{"compound": "InHgAg5Pd", "space_group": "P4/mmm", "method": "r2SCAN", "computed band gap [eV]": 0.00}
{"compound": "KTi3NbO9", "space_group": "Pmn21", "method": "r2SCAN", "volume [Å³ per atom]": 12.9}